Calculated properties

Within r²SCAN+rVV10, the reaction GaCl3(g) → GaCl2* + Cl* (dissociative adsorption; GaCl2 goes to the As atom and Cl to the Ga atom) at two bonded surface atoms (bare Ga and bare As) on clean GaAs(110) surface (1.35 nm² cell) (remark: this method missed its lab check on barriers) is found to have a forward reaction barrier from the adsorbed state of 0.82 eV, a ΔETS with reactants at infinite separation as reference of -1.45 eV and a reverse barrier of 0.30 eV.
Within RPBE//r²SCAN+rVV10, the reaction O-AlEt2* + O3 → O-AlEt(CH2CH2-OOOH)* (oxidant's insertion; following O-H* + AlEt3 → O-AlEt2* + C2H6; the grafted Al is bonded to one O and one OH of the surface) on hydroxylated α-Al2O3(0001), with 15.3 bridging OH per nm² (1.37 nm² cell) (remark: not checked against measurements; a barrierless path may exist; a lower path may exist; its electronic state is in doubt; one determinant describes ozone poorly) is found to have a forward reaction barrier from the adsorbed state of 0.35 eV.
Within HSE06-D3(BJ)//r²SCAN+rVV10, the etch step (*N)2(*NH)Si(NH2) + HF(g) → (*N)2SiF(NH2)···*NH2 (HF adding across the Si-N back bond (to *NH), with a neighbouring group of the surface as the proton's relay) on amorphous Si3N4 with 4.3 NH2 and 4.3 NH per nm² (at the Si that starts bonded to N at 1.71, N at 1.71, N at 1.81 and N at 1.85 Å, 1.16 nm² cell) (remark: r2SCAN+rVV10 missed its lab check on barriers; a higher saddle may lie on the way; its edge-sharing tetrahedra may be unusually reactive; one patch of a glass that a learned potential made; one site of one small amorphous model; the saddle covers only a later part of the step; the surface is metastable, as it has a lower form) is found to have a ΔE‡ relative to the adsorbed reactants of 1.67 eV.
The reaction O-Ni(C5H5)* + H2 → O-NiH* + CpH (co-reactant's ligand exchange; following O-H* + NiCp2 → O-Ni(C5H5)* + CpH; the grafted Ni is bonded to one O of the surface) on α-cristobalite SiO2(101) with 4.9 single silanols per nm² (1.63 nm² cell) was studied in ωB97M-V//r²SCAN+rVV10 (remark: r2SCAN+rVV10 missed its lab check on barriers; a spin crossing wasn't calculated), where its forward reaction barrier from the adsorbed state equals 1.34 eV, its ΔETS with reactants at infinite separation as reference equals 1.24 eV, its Ea,rev (from adsorbed products) equals 0.85 eV and its overall barrier height, largest energy difference between any state and a later, higher one, counting desorption equals 1.47 eV.
The etch step (*Si)2(*SiF)SiF + HF(g) → (*Si)2SiF2 + *SiHF (HF breaking the Si-Si dimer bond) on Si(100)-(2×1) surface with every surface dimer terminated by one F per atom (1.18 nm² cell) was studied in ωB97M-V//r²SCAN+rVV10 with a CCSD(T) cluster correction (remark: r2SCAN+rVV10 missed its lab check on barriers), where its intrinsic barrier from the adsorbed state equals 1.82 eV.
The reaction Cl* + H* → HCl(g) (recombinative desorption) at the two atoms of one dimer (Ge-Cl and Ge-H) on otherwise clean Si(001)-2×1, with its top three layers of Ge (2.36 nm² cell) was studied in HSE06-D3(BJ)//r²SCAN+rVV10 (remark: r2SCAN+rVV10 missed its lab check on barriers), where its Ea equals 1.66 eV, its Ea,rev (from adsorbed products) equals 0.14 eV and its overall barrier height, largest energy difference between any state and a later, higher one, counting desorption equals 1.87 eV.
The reaction PH2* → PH* + H* (decomposition of an adsorbed fragment; the group's H moves to a surface Ge atom that is two bonds from its site, and its P atom bonds to a surface Ge atom that is two bonds from its site) at the two atoms of one dimer (Ge-PH2 and Ge-H) on otherwise bare Ge(001)-(2×1) strained +1.5% in plane (2.64 nm² cell) was studied in RPBE//r²SCAN+rVV10 (remark: r2SCAN+rVV10 missed its lab check on barriers; a state with two lone dangling bonds may have a lower, spin-polarized form; a structure isn't fully relaxed; its electronic state is in doubt; the path was followed in a higher electronic state), where its Ea equals 1.49 eV and its reverse barrier equals 0.75 eV.
The ligand transfer F* + Zn(C2H5)2 → C2H5* + ZnF(C2H5), which hands C2H5 to the added Zr atom (originally bonded to 6 F) on β-ZrF4(100) with one added ZrF4 unit (1.54 nm² cell) was studied in RPBE//r²SCAN+rVV10 (remark: r2SCAN+rVV10 missed its lab check on barriers; a lower path may exist), where its intrinsic barrier from the adsorbed state equals 0.53 eV, its saddle-point energy relative to the separated reactants equals 0.87 eV and its reverse activation barrier relative to the adsorbed products equals 0.18 eV.
Within HSE06-D3(BJ)//r²SCAN+rVV10, the reaction PH2C(CH3)3(g) → PHC(CH3)3* + H* (dissociative adsorption; PHC(CH3)3 goes to the Ga atom and H to the P atom) at the two atoms of one dimer (bare Ga and bare P) on adsorbate-free GaP(001)-2×4 with mixed dimers (2.36 nm² cell) (remark: r2SCAN+rVV10 missed its lab check on barriers) is found to have a barrier height ΔE‡ referenced to the adsorbed reactant state of 1.12 eV, a saddle-point energy relative to the reactant asymptote of -0.09 eV and a reverse barrier of 1.06 eV.
The reaction SiH3* + H* → SiH4(g) (recombinative desorption) at an adatom and the nearest rest atom (N-SiH3 and In-H) on InN(0001)-(2×2) with N_ad atoms on an otherwise H-covered surface (1.30 nm² cell) was studied in rev-vdW-DF2//r²SCAN+rVV10 (remark: r2SCAN+rVV10 missed its lab check on barriers; the reference surface relaxed to a lower form), where its Ea equals 2.54 eV and its Ea,rev (from adsorbed products) equals 0.02 eV.
The etch step HF(g) → F (on 1 W) + H (on 1 O) (HF splitting its H-F bond, starting over W and O) on bare (001) surface of monoclinic WO3 (1.08 nm² cell) was studied in HSE06-D3(BJ)//r²SCAN+rVV10 (remark: not checked against measurements), where its intrinsic barrier from the adsorbed state equals 0.25 eV, its saddle-point energy relative to the separated reactants equals -0.29 eV and its overall barrier (largest rise from any state to a later one) equals 0.25 eV.
The etch step *RuO + *O → RuO2(g) (the Ru is an adatom, and takes O from the terrace) on Ru(10-10) whose terrace holds 9.8 O atoms per nm² (0.92 nm² cell) was studied in RPBE//r²SCAN+rVV10 (remark: not checked against measurements; another form of the site takes a further ligand with no barrier; its electronic state is in doubt; r2SCAN+rVV10's magnetism here may be an artefact), where its Ea equals 0.22 eV and its reverse activation barrier relative to the adsorbed products equals 0.44 eV.
The reaction SiH3* → SiH2* + H* (further dissociation; following SiH3(NiPr2) → SiH3* + NiPr2*; the grafted Si is bonded to one O of the surface) on bare (101) surface of anatase TiO2 (1.16 nm² cell) was studied in rev-vdW-DF2//r²SCAN+rVV10 (remark: not checked against measurements), where its Ea equals 0.94 eV and its reverse barrier equals 0.01 eV.
Within rev-vdW-DF2//r²SCAN+rVV10, the ligand transfer F* + SiCl3(CH3) → Cl* + SiFCl2(CH3), which hands Cl to a top In atom (originally bonded to 3 O and 3 F) on F-terminated bixbyite In2O3(111) (3.4 F nm⁻²) (1.78 nm² cell) (remark: r2SCAN+rVV10 missed its lab check on barriers; the reagent may bind far more strongly at the surface's O) is found to have an intrinsic barrier from the adsorbed state of 0.86 eV and a maximum energy climb along the path through desorption, from any state to a later one of 0.86 eV.
The reaction Ga(C2H5)2* → GaC2H5* + H* + C2H4(g) (β-hydride elimination; the group's β H atom goes to a surface Al atom that is three or more bonds from its site) at two bonded surface atoms (Al-H and As-Ga(C2H5)2) on otherwise clean AlAs(110) surface (1.36 nm² cell) was studied in HSE06-D3(BJ)//r²SCAN+rVV10 (remark: not checked against measurements), where its Ea equals 1.41 eV, its Ea,rev (from adsorbed products) equals 0.57 eV and its overall barrier height, largest energy difference between any state and a later, higher one, counting desorption equals 1.50 eV.
Within HSE06-D3(BJ)//r²SCAN+rVV10, the etch step *OH + *OH → *O + H2O(g) (H2O forming from OH and a neighbouring OH; once the site has reacted with 2 HCl) on TiO2 termination of the clean tetragonal SrTiO3(001) surface (1.21 nm² cell) (remark: not checked against measurements; the initial surface may have a lower form) is found to have an Ea of 0.90 eV and a reverse activation barrier relative to the adsorbed products of 0.14 eV.
The reaction AsH3(g) + CH3* → AsH2* + CH4(g) (exchange with a surface group; the molecule's H atom bonds to the surface group's C atom, and the rest of the molecule stays on the surface) at a surface In atom on otherwise clean InP(110) surface (a neighbouring P bears H, 1.47 nm² cell) was studied in RPBE//r²SCAN+rVV10 (remark: not checked against measurements), where its forward reaction barrier from the adsorbed state equals 0.97 eV, its ΔETS with reactants at infinite separation as reference equals 0.90 eV and its Ea,rev (from adsorbed products) equals 1.74 eV.
Within ωB97M-V//r²SCAN+rVV10, the etch step *Hf + *OH + HF(g) + NH3(g) → *Hf-F + H2O(g) + NH3(g) (HF turning OH into H2O, with NH3 as the proton's relay) on hydroxyl-terminated monoclinic-phase HfO2(001) carrying 7.6 bridging OH groups per nm² (1.06 nm² cell) (remark: not checked against measurements; a barrierless path may exist; a higher saddle may lie on the way; the saddle covers only a later part of the step) is found to have a ΔE‡ relative to the initial state of 0.46 eV and a saddle-point energy relative to the separated reactants of -1.44 eV.
Within rev-vdW-DF2//r²SCAN+rVV10, the reaction AlEt3 → AlEt2* + Et* (dissociative adsorption) on unpassivated TiN(100) surface (1.16 nm² cell) (remark: r2SCAN+rVV10 missed its lab check on barriers) is found to have a forward reaction barrier from the adsorbed state of 1.24 eV, a ΔETS with reactants at infinite separation as reference of -0.66 eV and a reverse barrier of 0.02 eV.
The reaction Te(C2H5)2(g) → TeC2H5* + C2H5* (dissociative adsorption; TeC2H5 goes to the In atom and C2H5 to the As atom) at two bonded surface atoms (bare In and bare As) on clean InAs(110) surface (1.57 nm² cell) was studied in RPBE//r²SCAN+rVV10 (remark: r2SCAN+rVV10 missed its lab check on barriers), where its forward reaction barrier from the adsorbed state equals 1.56 eV, its ΔETS with reactants at infinite separation as reference equals 1.36 eV and its reverse barrier equals 1.67 eV.
Within rev-vdW-DF2//r²SCAN+rVV10, the reaction AsH2C(CH3)3(g) + CH3* → AsHC(CH3)3* + CH4(g) (exchange with a surface group; the molecule's H atom bonds to the surface group's C atom, and the rest of the molecule stays on the surface) at a surface Al atom on otherwise clean AlSb(110) surface (a neighbouring Sb bears H, 1.61 nm² cell) (remark: not checked against measurements) is found to have a forward reaction barrier from the adsorbed state of 1.17 eV, a ΔETS with reactants at infinite separation as reference of 0.12 eV and an Ea,rev (from adsorbed products) of 1.12 eV.
The reaction AlCH3(g) + H* → AlH(CH3)* (insertion in a surface bond) at a surface Al atom on AlN(0001):H (H on three top atoms in four, 1.00 nm² cell) was studied in RPBE//r²SCAN+rVV10 (remark: not checked against measurements), where its forward reaction barrier from the adsorbed state equals 1.34 eV, its ΔETS with reactants at infinite separation as reference equals -1.24 eV and its reverse barrier equals 0.75 eV.
Within HSE06-D3(BJ)//r²SCAN+rVV10, the reaction NH2N(CH3)2(g) → NH2* + N(CH3)2* (dissociative adsorption; NH2 goes to the Sb atom and N(CH3)2 to the Ga atom) at two bonded surface atoms (bare Ga and bare Sb) on clean GaSb(110) surface (1.58 nm² cell) (remark: r2SCAN+rVV10 missed its lab check on barriers; its electronic state is in doubt) is found to have a forward reaction barrier from the adsorbed state of 1.85 eV, a ΔETS with reactants at infinite separation as reference of 0.44 eV and a reverse barrier of 1.90 eV.
Within ωB97M-V//r²SCAN+rVV10, the reaction O-H* + O-Zn(OH)* → (O)2Zn* + H2O (condensation; following O-H* + ZnMe2 → O-ZnMe* + CH4 and then O-ZnMe* + H2O → O-Zn(OH)* + CH4; the grafted Zn is bonded to one O and one OH of the surface) on hydroxylated wurtzite ZnO(0001), with 5.6 bridging OH per nm² (1.08 nm² cell) (remark: not checked against measurements; may be largely strain; the polar slab has an unscreened field) is found to have an Ea of 1.31 eV, an Ea,rev (from adsorbed products) of 0.02 eV and an overall barrier height, largest energy difference between any state and a later, higher one, counting desorption of 2.08 eV.
Within rev-vdW-DF2//r²SCAN+rVV10, the etch step *AsH2 + *AsH → *As + AsH3(g) (AsH3 forming from AsH2 and a neighbouring AsH; once the site has reacted with 3 HCl) on clean (110) facet of In0.5Ga0.5As (1.46 nm² cell) (remark: not checked against measurements; a higher saddle may lie on the way; the alloy is an ordered stand-in; the initial surface may have a lower form; the saddle covers only a later part of the step) is found to have an Ea of 1.10 eV.
Within r²SCAN on r²SCAN+rVV10 geometries, the reaction Ta-O + HCl → Ta-Cl + H-O of one molecule with one Ta-O bond in amorphous Ta2O5 network (at the bond with the lowest transition state found) (remark: barely checked against measurements; a learned potential made the glass; probably about 0.2 eV too low, to judge by coupled cluster on molecules; the search is unsure in glasses with a metal; the molecule may have easier ways to react; the attacked bond doesn't fully break; a higher saddle may lie on the way) is found to have an activation energy Ea from the lowest-energy pre-reaction state at the bond of 0.24 eV.
Within r²SCAN+rVV10, the reaction H(g) + CH3* → CH4(g) (abstraction by a radical) at a surface C atom at a step's edge on H-covered 4H-SiC(0001) with bilayer steps, apart from the reacting sites (a neighbouring C bears H, 2.62 nm² cell) (remark: this method missed its lab check on barriers) is found to have a forward reaction barrier from the adsorbed state of 0.90 eV, a ΔETS with reactants at infinite separation as reference of 0.80 eV, an Ea,rev (from adsorbed products) of 2.43 eV and an overall barrier height, largest energy difference between any state and a later, higher one, counting desorption of 0.90 eV.
The etch step H(g) → H (on its neighbour C), with the surface's C-C parted (the first reaction of H• near the C-C back bond of (*C)2(*CF)CF) on mono-F diamond(100)-(2×1), one F per dimer atom (1.01 nm² cell) was studied in rev-vdW-DF2//r²SCAN+rVV10 (remark: r2SCAN+rVV10 missed its lab check on barriers; a higher saddle may lie on the way; another bond may react more easily; semilocal DFT tends to lower or remove radicals' barriers), where its intrinsic barrier from the adsorbed state equals 1.39 eV, its saddle-point energy relative to the separated reactants equals 1.35 eV and its reverse barrier equals 0.80 eV.
The reaction Si-Si + HBr → Si-Br + H-Si of one molecule with one Si-Si bond in hydrogenated amorphous silicon, with 10% H (modelled as H12Si108) (at the bond with the lowest transition state found) was studied in r²SCAN+rVV10 (remark: barely checked against measurements; a learned potential made the glass; probably about 0.2 eV too low, to judge by coupled cluster on molecules; the molecule may have easier ways to react; the attacked bond doesn't fully break), where its activation energy Ea from the lowest-energy pre-reaction state at the bond equals 0.30 eV.
Within RPBE//r²SCAN+rVV10, the reaction SiH4(g) + H* → SiH3* + H2(g) (exchange with a surface group; the molecule's Si atom gives one of its own H atoms to the leaving group, and takes the surface's) at a surface Sn atom next to Ge on H-covered Ge(001)-2×1 (2.56 nm² cell) (remark: not checked against measurements; a lower path may exist) is found to have a forward reaction barrier from the adsorbed state of 2.20 eV, a ΔETS with reactants at infinite separation as reference of 2.36 eV, an Ea,rev (from adsorbed products) of 2.53 eV and an overall barrier height, largest energy difference between any state and a later, higher one, counting desorption of 2.36 eV.
The ligand transfer F* + Sn(acac)2 → acac* + SnF(acac), which hands acac to a top Mg atom (originally bonded to 5 F) on MgF2(110) (1.58 nm² cell) was studied in HSE06-D3(BJ)//r²SCAN+rVV10 (remark: r2SCAN+rVV10 missed its lab check on barriers; a lower path may exist; crowded by its periodic images; the saddle may be that of another motion), where its activation barrier from an intermediate equals 0.89 eV, its saddle-point energy relative to the separated reactants equals -0.93 eV and its ETS − E_intermediate for the reverse step equals 0.37 eV.
Within RPBE//r²SCAN+rVV10, the reaction CH3* + H* → CH4(g) (recombinative desorption) at two bonded surface atoms (Ga-CH3 and N-H) on otherwise clean GaN(10-10) at ε∥ = +1.5% (1.35 nm² cell) (remark: r2SCAN+rVV10 missed its lab check on barriers) is found to have an Ea of 2.33 eV and an Ea,rev (from adsorbed products) of 1.14 eV.